Computed values

Nb substituting for one Si atom in the outermost layer of the Ru/Si-terminated CsCl-type RuSi(110) surface by r2SCAN+rVV10 on rescaled rev-vdW-DF2 geometries (remark: the same calculation in rev-vdW-DF2 missed its lab check on pure metals) -> E_f(Nb_Si) with respect to solid Nb and Si 0.48 eV, energy change on moving the impurity to this site from an equivalent site 4.2 Å below the surface -0.09 eV
gallium in place of an nickel atom in amorphous Ni60Nb40, averaged over sites by RPBE on r2SCAN geometries (remark: not checked against measurements; a learned potential made the glass; only 2 sites gave a value) -> substitutional formation energy referenced to bulk Ga and bulk Ni -0.04 eV
one bromine atom incorporated substitutionally on the silicon sublattice of TiSi2 (C54 phase) 2.8 Å below the Si/Ti-terminated (131) surface, a < b < c setting by RPBE on rescaled rev-vdW-DF2 geometries (remark: the same calculation in rev-vdW-DF2 missed its lab check on pure metals) -> E_sub (Br from HBr(g) − ½H2(g), Si to Si(s)) 2.48 eV, energy change on moving the impurity to this site from an equivalent site 4.6 Å below the surface 0.08 eV
substitutional Ir atom in the top layer of Ti(0001) by RPBE on rescaled rev-vdW-DF2 geometries (remark: the same calculation in rev-vdW-DF2 missed its lab check on pure metals; magnetic, but relaxed without spin) -> E_f(Ir_Ti) with respect to solid Ir and Ti -1.74 eV, energy change on moving the impurity to this site from an equivalent site 4.5 Å below the surface -0.39 eV
Rh_Nb defect 3.3 Å beneath the Si-terminated (10-12) surface of NbSi2 by BEEF-vdW on rescaled rev-vdW-DF2 geometries (remark: the same calculation in rev-vdW-DF2 missed its lab check on pure metals) -> E_f(Rh_Nb) with respect to solid Rh and Nb 0.53 eV, energy change on moving the impurity to this site from an equivalent site 4.1 Å below the surface -0.33 eV
Mg in place of one Ni atom 4.3 Å below the Al-terminated NiAl(100) surface by RPBE on rescaled rev-vdW-DF2 geometries (remark: the same calculation in rev-vdW-DF2 missed its lab check on pure metals; the clean slab may be magnetic) -> substitution energy ΔE_sub (Mg source: solid Mg, Ni sink: bulk ferromagnetic Ni) 2.06 eV
In in place of one Mo atom 2.3 Å below the Mo/Si-terminated tetragonal MoSi2(110) surface by rev-vdW-DF2 (remark: this method missed its lab check on pure metals) -> ΔE for host + InH3(g) → host with In in place of one Mo + 3/2 H2(g) + Mo(s) 2.12 eV, energy change on moving the impurity to this site from an equivalent site 4.6 Å below the surface -0.72 eV
Ir-doped stepped Ru(10-15) (one dopant atom on the Ru site 3.9 Å below the surface) by RPBE on rescaled rev-vdW-DF2 geometries (remark: the same calculation in rev-vdW-DF2 missed its lab check on pure metals) -> E_f(Ir_Ru) with respect to solid Ir and Ru -0.21 eV
single Pt-for-Ni substitution in the top atomic plane of a ferromagnetic Ni(100) slab by RPBE on rescaled rev-vdW-DF2 geometries (remark: the same calculation in rev-vdW-DF2 missed its lab check on pure metals) -> substitution energy ΔE_sub (Pt source: solid Pt, Ni sink: bulk ferromagnetic Ni) -0.50 eV, energy change on moving the impurity to this site from an equivalent site 5.2 Å below the surface -0.29 eV
Sn_Si defect 2.1 Å beneath the Sc-terminated (010) surface of ScSi, axes c < a < b by r2SCAN+rVV10 on rescaled rev-vdW-DF2 geometries (remark: the same calculation in rev-vdW-DF2 missed its lab check on pure metals) -> substitution energy referenced to solid α-Sn and solid Si 0.89 eV
Nb on Ti's site in amorphous Ti35Al15N50, mean over sites by r2SCAN (remark: not checked against measurements; a learned potential made the glass) -> substitutional formation energy referenced to bulk Nb and bulk Ti 1.29 eV
substitutional H replacing one N atom at a depth of 0.8 Å beneath the N-terminated ε-TaN(10-11) surface, H relaxed to one side of the vacancy, including the energy of vacancy formation by RPBE on rescaled rev-vdW-DF2 geometries (remark: the same calculation in rev-vdW-DF2 missed its lab check on pure metals) -> substitution energy (H taken from gaseous ½ H2, N returned to gaseous NH3 minus 3/2 H2) 0.90 eV, energy change on moving the impurity to this site from an equivalent site 4.8 Å below the surface -1.55 eV